First-principles data

At the DFT-PBEsol level, FeCoSi$_4$ in R$\bar{3}$m, No. 166 (-1.2% biaxial strain in the (0001) plane) (remark: doubtful) shows a total energy per atom referenced to zero strain of 2.824 meV/atom.
According to SevenNet-l3i5 (machine-learned potential), Ag5CuSn2 in Pmm2 (+3% uniaxial strain along [100]) has a V/N of 18.8 Å3/atom.
At the DFT-PBE level, InNO$_4$ in P3$_2$21, No. 154 shows a density ρ of 5.112 g/cm3, a mean NN distance of 1.521 Å, a lattice parameter a of 4.435 Å, a unit cell dimension c of 11.03 Å and an average distance from the In site to its 4 nearest neighbors of 2.223 Å.
According to revPBE, TiWCo$_2$ in P4/mmm, No. 123 (remark: doubtful: it includes the strain energy of another functional's geometry) has a formation energy from the elements of -0.05 eV per atom.